acid hydrolysis of the Si–N bond in the silicon nitride cluster model Si(NHSiH3)2(NH2)-NHSiH3 by H3O⁺ in aqueous solution, 3 additional explicit H₂O, etchant at 1 mol L⁻¹, associative reaction path by ωB97M-V/SMD//B3LYP-D4 (remark: this method missed its lab check; in ωB97M-V/SMD it lies below a neighboring minimum, so is no barrier from that side) => Gibbs free energy change from the isolated reactants to the second transition state (hydrogen transfer) at 25 °C 12.6 kJ mol⁻¹
HF/H-diamond(111) adsorption system (one H per top C atom), adsorbed as the whole molecule, 1.14 per square nanometre by r2SCAN+rVV10 => shortest intermolecular-type (nonbonded) H···H distance, adsorbed species to surface 2.01 Å, largest change in F-H bond length on adsorption 0.005 Å
gas-phase dissociation Ru(C2Me2)(CO)4 → Ru(C2Me2)(CO)3 + CO, C2Me2: 2-butyne by ωB97M-V//ωB97X-D3(BJ) (remark: not checked against measurements) => bond dissociation energy at 0 K 0.87 eV
He–Ba pair (neutral atoms, isolated), lowest state found, E(AB) − E(A) − E(B) by scalar-relativistic ωB97M-V (remark: not checked against measurements) => interatomic potential energy U(r) at r = 2.4 Å 0.482 eV, interatomic potential energy U(r) at r = 2.6 Å 0.345 eV, interatomic potential energy U(r) at r = 2.8 Å 0.259 eV, interatomic potential energy U(r) at r = 3 Å 0.195 eV, interatomic potential energy U(r) at r = 3.25 Å 0.132 eV, interatomic potential energy U(r) at r = 3.5 Å 0.085 eV
adsorbed NH2 on Mo(110) by RPBE//rev-vdW-DF2 (remark: the same calculation in rev-vdW-DF2 missed its lab check) => formation energy ΔEf with respect to gaseous NH3 and H2 -0.73 eV
reorganized form of the bare monoclinic HfO2 (001) facet after HF adsorption to a coverage of 5.7 nm⁻², surface area of 1.05 nm² per cell by r2SCAN+rVV10 (remark: a rebuilt layer, which a real surface needn't reach; from a provisional projection) => average H–O ICOHP of added H bonded to 1 O -9.16 eV, mean ICOBI per H–O bond, added H with 1 O neighbours 0.75
Li-Ir compound LiIr (#187) by DFT (PBEsol) (remark: not checked against measurements) => a-axis ρ₀λ figure of merit in the constant-mean-free-path approximation 5.30 ×10⁻¹⁶ Ω m², resistivity–mean free path product for transport along c, constant-λ approximation 888 ×10⁻¹⁶ Ω m², product of bulk resistivity and electron mean free path, averaged over current directions, with constant mean free path 7.92 ×10⁻¹⁶ Ω m²
W (110), bare, HfCl4 adsorbed on a full inhibitor layer of 1-hexyne (bound by BuCCH → C6H9* + ½ H2; 5.4 per nm²), 1.48 nm² surface unit cell, gas-phase pressure of 10 Pa by transition-state theory on r2SCAN+rVV10 (remark: not checked against measurements; with estimated vibrations) => lg θeq for molecular adsorption at 250 °C, with no reactions considered -9.2
O interstitial defect in amorphous InGaZnO4, cooling rate = 270 K/ps, site whose relaxed geometry at charge 0 is a peroxide anion, cation neighbors Zn at 1.91 and 1.98 Å for one O, Ga at 1.91 Å and Zn at 2.16 Å for its partner by HISS (remark: a learned potential made the glass; not checked against measurements, and a related check on crystals missed; one site in one model) => E_CBM - E(2−/0) 1.50 eV, E(2−/0) - E_VBM 2.06 eV
gaseous PO2(OH), name: hydroxodioxophosphorus by binary-encounter-Bethe (BEB) theory on Hartree-Fock orbitals with an ωB97M-V threshold (remark: not checked against measurements) => peak total electron-impact ionisation cross-section 6.54 Å², electron energy at the ionization cross section maximum 98 eV
electron-induced heterolytic cleavage AlH2I → AlH2⁺ + I⁻ in the gas phase by B2GP-PLYP-D3(BJ)//ωB97X-D3(BJ) (remark: not checked against measurements) => 0 K thermochemical threshold energy 7.75 eV
HfZrO4 (hafnium zirconate) (#7), fluorine–vacancy defect pair (FO–VO), ordered alloy, ground-state structure in each charge state by HSE06 hybrid DFT (remark: its two charges lie on unlike sites or axes; not checked against measurements) => E(3−/0) - E_VBM 5.11 eV, pressure coefficient of ε(0/-3) − EV 15 meV/GPa, pressure coefficient of the depth of the (0/-3) charge transition level below the conduction band edge -4 meV/GPa
Ni5Al3 (Cmmm), Cl on Al's site, the 4j Al site, with the a axis shorter than b by PBEsol + defect scattering theory (remark: not checked against measurements) => average residual resistivity per at.% over crystal directions, dilute limit 34.9 μΩ cm per at.%
[WOF5]⁻(aq), octahedral coordination, spin singlet by ωB97M-V/SMD//B3LYP-D4 with no outer waters => lowest Wiberg index of any tungsten–fluorine bond 0.47, maximum W–F Wiberg bond index 0.68, Wiberg bond index between tungsten and the oxo oxygen 1.79
Cu(P(CH3)3)(acac) adsorbed on Cu(111), acac: acetylacetonate by rev-vdW-DF2 => ΔZPE of adsorption -0.02 eV, total net Bader charge summed over the adsorbate atoms -0.01 e, work function change upon adsorption at one adsorbate per 1.41 nm² -1.17 eV, highest harmonic vibrational frequency of the adsorbate 3046 cm⁻¹
amorphous phase of In-Ga-Zn-O with 2:2:1 cation stoichiometry, O atom (bonded to 1 In, 1 Ga and 1 Zn at 1.81 to 2.10 Å), non-defective cell, melt-quench realization 2 by r2SCAN with semicore states (remark: such values missed their lab check; a learned potential made the glass; the sign means little, as η is near 1) => C_Q(¹⁷O) -5.15 MHz
TiBr4 + CH3 → TiBr3 + CH3Br (abstraction, gas phase) by ωB97X-D3(BJ) => ΔS_rxn at 298 K and 1 bar 25.4 J/(mol K), ZPE contribution to the enthalpy of reaction 16.6 kJ mol⁻¹
formation of acac* and O* from CH3C(O)2CHC(CH3)O* on the (211) surface of Rh, acac: acetylacetonate by rev-vdW-DF2 => stretched C-O bond length in the TS geometry (bond breaking) 1.85 Å, magnitude of the TS imaginary frequency with the slab atoms held fixed 264 cm⁻¹, net charge on the adsorbate at the saddle point (Bader partitioning) -1.27 e, zero-point energy correction to the forward activation energy -0.04 eV
C-for-Si substitution in the near-interface region of SiO2 on polar-oriented 4H-SiC, distance 5.8 Å into the 4H-SiC layer from interface 1, 4H-SiC Si-face (0001) / SiO2, site with 4 bonds to C by HSE06 hybrid DFT (remark: one site in one model) => total spin moment in charge state +1 1 μ_B, nearest-neighbour distance of the C atom (C–C), q = +1 1.497 Å, intrinsic atomic orbital (IAO) partial charge of C in charge state +1 0.20 e, maximum Hirshfeld spin moment on a single atom (C), charge state +1 0.53 μ_B
the gas-phase dissociation InMe(SMe) → InMe + SMe by PBE0-D3(BJ)//ωB97X-D3(BJ) (remark: not checked against measurements) => bond dissociation energy at 0 K 1.62 eV
α-cristobalite SiO2(101) (4.9 single silanols per nm²) with adsorbed BCl3, adsorbed as the whole molecule, 0.61 per square nanometre by RPA+rSE@PBEsol//r2SCAN+rVV10 (remark: not checked against measurements) => energy of adsorption, negative when adsorption is favorable -0.60 eV
Si dangling bond (backed by three O) near the interface of SiO2 on Si(001) under 1.5% biaxial tension, 3.6 Å into the amorphous SiO2 from interface 2, total charge 0, reaction: Si• + H2 → Si-H + H by RPBE + transition-state theory with a kT/h prefactor (remark: one path at one site in one model; the same calculation in HSE06 missed its lab check) => lg(kf/s⁻¹), ZPE-corrected, at 125 °C 7.5, lg(kf/s⁻¹), ZPE-corrected, at 400 °C 9.9
gaseous PF2, name: phosphorus difluoride by binary-encounter-Bethe (BEB) theory on Hartree-Fock orbitals with an ωB97M-V threshold (remark: not checked against measurements) => peak total electron-impact ionisation cross-section 4.70 Å², electron energy at the ionization cross section maximum 96 eV
gaseous MoBr2(CO)2⁺, doublet, cation of: dibromodicarbonylmolybdenum by PBE0-D3(BJ)//ωB97X-D3(BJ) => electronic energy of the S = 3/2 state relative to the S = 1/2 state 0.43 eV
ZrN (zirconium(III) nitride) (#225), free-standing wire, 0.61 nm across and running along [110],, 8 atoms per unit cell, composition Zr4N4 by r2SCAN meta-GGA (remark: not checked against measurements; magnetic here, unlike the bulk, perhaps spuriously) => formation energy per atom relative to the parent bulk crystal at 0 K 1.191 eV atom⁻¹, energy relative to bulk, normalised to the nominal surface area (T = 0 K) 2.44 J m-2
product-side complex on the gas-phase ligand-exchange pathway from TaF5 + Al(C2H5)3 to Ta(C2H5)F4 + Al(C2H5)2F, in the singlet electronic state by ωB97M-V//ωB97X-D3(BJ) (remark: not checked against measurements) => H − H(separated reactants) at 298 K -177.9 kJ mol⁻¹
added hydrogen atom in amorphous Ta4N5, energetically most favourable site in one cell, with tantalum neighbours 2.01, 2.24 and 2.31 Å away, ZPVE omitted by PBEsol on rescaled r2SCAN geometries (remark: not checked against measurements; a learned potential made the glass) => energy change per atom on dissolving from H2 gas into the most stable site -0.39 eV
oxidation of the Si–Ge bond in the SiGe cluster model Si(GeH3)F2-GeH3 by H2O2 in aqueous solution, stepwise oxidation mechanism, 3 additional explicit waters, etchant concentration 1 mol/L by LC-ωPBE-D3(BJ)/SMD//B3LYP-D4 (remark: this method missed its lab check; ωB97M-V's barriers for Ge and SiGe are far above those from measured etch rates) => Δ‡G at 25 °C (greatest increase from the reactants or any preceding local minimum) 92.7 kJ mol⁻¹, log10(k_Eyring/s⁻¹) per bond at 25 °C with 1 mol/L etchant -3.4
NiSi (nickel monosilicide) (#62), nitrogen atoms inserted at random interstitial positions, 12.0 defects per 100 lattice sites by DFT (PBEsol) (remark: a cell changed shape, which a film might not allow) => typical spacing from one nitrogen atom to the closest other nitrogen atom 3.44 Å, typical distance d(N–Ni) to the closest Ni atom 1.93 Å, typical distance d(N–Si) to the closest Si atom 1.74 Å, typical spacing from one nickel atom to the closest other nickel atom 2.57 Å, typical distance d(Ni–Si) to the closest Si atom 2.26 Å, typical spacing from one silicon atom to the closest other silicon atom 2.66 Å
surface decomposition of SiClF3* to SiF3* + Cl* on the Si termination of tetragonal-phase MoSi2(112) by RPBE//rev-vdW-DF2 (remark: the reactant is unbound in this method, so this means little) => ETS − EIS, with the adsorbed reactant as initial state 0.79 eV
C3≡Si• dangling bond near the Al2O3/4H-SiC(0001) interface, 0.9 Å into the 4H-SiC from interface 1, the Si face, (0001), of 4H-SiC against Al2O3, total charge +1, reaction: among the atoms of Si-H + H in a bond of the channel, a step that breaks C-H, Si-H and Al-O and forms O-H by HSE06 + transition-state theory with a kT/h prefactor (remark: one path at one site in one model; a more direct path may be much lower; an end point may not be fully relaxed; more than one step, with one saddle converged; the path dips below its end; not checked against measurements) => zero-point-corrected log10 of the reverse reaction rate in s⁻¹ at 125 °C -6.7, zero-point-corrected log10 of the reverse reaction rate in s⁻¹ at 400 °C 1.6
hydroxylated monoclinic ZrO2(-111), with 4.5 bridging OH per nm², Cl atom (in Cl3Hf; bonded to Hf, and to Zr of the surface; accepting an H bond from O) of the adsorbed product of the step O-H* + HfCl4 → O-HfCl3* + HCl, coverage 0.75 per nm² by HSE06 ΔSCF on r2SCAN+rVV10 geometries (remark: not checked against measurements; the product may have lower forms) => Cl 2p3/2 core-electron binding energy shift (ΔCEBE) relative to Cl bound to Hf in an isolated HfCl4 molecule -2.67 eV